First-principles data

Compound  Space group  Case  Method  Remark  Result
low-density amorphous InGaZnO4 (5.53 g/cm³) with one O atom replaced by F  -  at an O site originally bonded to Zn at 2.07 Å, In at 2.09 Å, In at 2.15 Å, Zn at 2.17 Å, Fermi level at the conduction band minimum, against ½F2 and ½O2  DFT-HSE06  a learned potential made the glass; not checked against measurements; one site in one model; includes a lasting rearrangement of the glass  formation energy (charge -1) 0.19 eV
the gas-phase dissociative electron attachment e⁻ + MnMe(CO)2 → MnMe(CO)⁻ + CO  -  -  CCSD(T)//ωB97X-D3(BJ)  not checked against measurements  thermochemical threshold energy at 0 K -0.17 eV
scandium trialuminide (Al3Sc)  No. 221  Cu3Au-type (L1_2), tensile loading in the [110] direction, zero transverse and shear stresses  DFT-r2SCAN  -  transverse strain (along [001], at 15% tensile strain) -4.4 %; transverse strain (along [001], at 17.5% tensile strain) -5.4 %; transverse strain (along [001], at 20% tensile strain) -6.6 %; transverse strain (along [001], at 22.5% tensile strain) -11.7 %
macedonite (lead titanate)  -  zinc substituting for titanium, under the most favourable growth conditions for the dopant, Δμ_Zn = -2.18 eV and Δμ_Ti = -8.05 eV relative to the elemental phases  r2SCAN with HSE06 band edges  not checked against measurements  formation energy with Fermi level at valence band top (charge -1) 2.57 eV; formation energy with Fermi level at valence band top (charge -2) 2.83 eV; formation energy with Fermi level in mid gap -0.23 eV
anatase TiO2 with 4 Sc for Ti and 4 Ta for Ti in 8 formula units  -  lowest arrangement found, stress-free, space group P2/c, the ideal anatase cell's axes a ≤ b, single domain at 0 K and fixed strain  r2SCAN+rVV10 with PBEsol's Born charges and ε∞  this method missed its lab check  mean static permittivity 15.0; static permittivity along a 15.7; static permittivity along b 15.7; static permittivity along c 13.7
one excess Y atom in hydrogenated a-SiN at 20 at.% H  -  q = +1, cell-to-cell mean  HSE06 on r2SCAN geometries  not checked against measurements; the glass is a bond-switching model; a lower path may be missing  barrier to migrate 10 Å from its lowest site 4.02 eV
amorphous Al2O3 with 7.2 OH per nm²  -  C atom (in C12H31N4W; bonded to N and 3 C; one of 2 alike) of reacted W(NtBu)2(NMe2)2 (turned into C12H31N4W (with H from the slab, on O)), coverage 0.45 per nm²  PBEsol ΔSCF on r2SCAN+rVV10 geometries  its lab check passed, but had no case like this; one small patch, and a learned potential made the glass; the surface is metastable, as it has a lower form; other products may be lower  core-level C 1s binding energy (from the vacuum level of the adsorbate-free surface, calibrated to one measured line) 291.44 eV
bare Ru(0001)  -  reaction AlMe2* → AlMe* + Me* (further dissociation; following AlMe3 → AlMe2* + Me*; the grafted Al is bonded to three Ru of the surface), 1.01 nm² cell  r2SCAN+rVV10  not checked against measurements; a higher saddle may lie on the way; a ligand had already left the adsorbed group, unlike in the equation; other bonds change too; the starting fragment isn't quite the equation's; the surface rearranged as it relaxed  reverse barrier 0.39 eV
La-substituted Al0.83Sc0.17N in the layered hexagonal phase, kept flat, with La at 12.5% cation-site occupancy  -  fully relaxed Al34Sc8La6N48 supercell, one special quasi-random structure  DFT-PBEsol  not checked against measurements  lattice constant a 3.517 Å; lattice constant c 4.335 Å
bare Cu(111)  -  ordered monolayer of the carboxylic acid C5H10O2 (R-COOH → RCOO* + ½ H2, R = butyl), 4.55 molecules per nm², 1 per cell  rev-vdW-DF2  not checked against measurements  reaction energy per molecule (from the uncoated surface and the gas, negative if favourable) -0.89 eV; reaction energy per area (from the uncoated surface and the gas, negative if favourable) -4.0 eV/nm²; work function of the uncoated surface 5.07 eV
single Mo adatom on Si(100)-(2×1), with one NH2 and one H on each dimer, and every NH2 on the same side of the row  -  including reactions with the surface  r2SCAN+rVV10  this method missed its lab check; may include a change of the surface itself; an atom lies within the surface; it reacts with the surface, and a lower structure may well be missing  binding energy against the free atom (positive if bound) 3.20 eV
one Bi atom on defect-free freestanding single-layer 1H-MoSe2  -  -  r2SCAN+rVV10  not checked against measurements; assumes that the spin changes freely  barrier to pass through the sheet from where it lands 5.80 eV
the gas-phase reaction SiMe3(OEt) + HF → SiMe2F(OEt) + CH4  -  -  ωB97M-V//PBE0-D3(BJ)  not checked against measurements; the barrier from the reactants' complex may be much higher  activation enthalpy at 298 K (one step, from separated reactants) 123.6 kJ/mol; Gibbs energy of activation at 298 K and 1 bar (one step, from separated reactants) 169 kJ/mol; Gibbs energy of activation at 500 K and 1 bar (one step, from separated reactants) 200 kJ/mol; Gibbs energy of activation at 700 K and 1 bar (one step, from separated reactants) 231 kJ/mol
the product complex of the gas-phase ligand exchange MoO2F2 + Al(CH3)2Cl → MoO2ClF + Al(CH3)2F  -  singlet  ωB97M-V//ωB97X-D3(BJ)  not checked against measurements  enthalpy at 298 K relative to the separated reactants -112.1 kJ/mol
gas-phase reaction Zr(nPr)4 → ZrH(nPr)3 + propene  -  -  CCSD(T)//ωB97M-V  not checked against measurements; the saddle lies below the separated products  activation enthalpy at 298 K (one step) 87.4 kJ/mol
the gas-phase reaction Hf(CH3O)3Cp + cyclo[OSiH2OSiH2OSiH2] → Hf(OSiH2OSiH2OSiH2(cyclo[CHCHCHCHCH]))(CH3O)3  -  second reactant: a molecular model of a siloxane ring of three Si; surface modeled: silica  r2SCAN-D4//ωB97X-D3(BJ)  not checked against measurements  activation enthalpy at 298 K (from separated reactants, singlet path) 117.3 kJ/mol
polar orthorhombic ZrO2 (space group 29) with a cation-site Ce fraction of 3.12%  -  fully relaxed Zr31CeO64 supercell, one special quasi-random structure  r2SCAN+rVV10  -  lattice constant a 5.280 Å; lattice constant b 5.075 Å; lattice constant c 5.096 Å
loss of CO⁺ from gaseous PtBr(CO)2⁺ to leave neutral PtBr(CO)  -  -  ωB97M-V//ωB97X-D3(BJ)  not checked against measurements  dissociation energy at 0 K 6.70 eV
hydrogenated amorphous silicon carbide (SiC:H) with 42% H (modelled as Si40C44H60)  -  reaction Si-Si + HF → Si-F + H-Si of one molecule with one Si-Si bond, lowest found in a search over such bonds  r2SCAN+rVV10  barely checked against measurements; the glass is a bond-switching model; probably about 0.2 eV too low, to judge by coupled cluster on molecules  transition-state energy (relative to the free gas and the empty glass) 0.67 eV
the gas-phase reaction Al(NHMe)3 → Al(NHMe)2 + NHMe  -  -  ωB97M(2)//PBE0-D3(BJ)  not checked against measurements  bond dissociation enthalpy at 298 K 412.4 kJ/mol
beta-Si3N4  P63/m  Ga on Si's site, charge 0, spin 1/2, about Cs symmetry, nucleus: Si with 4 N at 1.73 to 1.74 Å, 3.35 Å from the atom with the most spin, mean of 4 alike  PBEsol on HSE06 geometries  the isotropic part lacks core polarization  isotropic ²⁹Si hyperfine coupling a 4.09 MHz; axial ²⁹Si hyperfine coupling b (A∥ = a + 2b) -0.36 MHz
aqueous reaction Y(OH)2(H2O)-OSi(OH)3 + H3PO4 (Y–O cleavage, Y silicate cluster model)  -  3 additional explicit H₂O, etchant at 1 mol L⁻¹, path starting with binding of the new group at the metal center  PBE0-D3(BJ)/SMD//B3LYP-D4  this method missed its lab check; includes the metal's uptake of water; the metal may hold too few waters; forms with a further bridge, which can be much lower, were left out  Gibbs energy of the reactant complex relative to the separated reactants (25 °C) -96.8 kJ/mol; Gibbs energy of the first transition state relative to the separated reactants (Y-O forms, 25 °C) -80.9 kJ/mol; Gibbs energy of the first intermediate relative to the separated reactants (with the bond whole and a new group other than water on the metal, 25 °C) -123.6 kJ/mol; Gibbs energy of the second transition state relative to the separated reactants (2 H transfers, 25 °C) -100.4 kJ/mol; Gibbs energy of the second intermediate relative to the separated reactants (with the bond whole and a new group other than water on the metal, 25 °C) -105.0 kJ/mol; Gibbs energy of the product complex relative to the separated reactants (25 °C) -96.5 kJ/mol
substitutional V at the W site in freestanding monolayer 2H-WSe2 under 4% biaxial tensile strain  -  -  rev-vdW-DF2  not checked against measurements  formation energy when neutral (from bcc V and bcc W) -0.31 eV
zinc-blende ZnTe  -  antimony substituting for zinc  r2SCAN+rVV10  -  local moment on the Sb atom (charge 0, in its PAW sphere) 0.29 μB; local moment on the Sb atom (charge -2, in its PAW sphere) 0.27 μB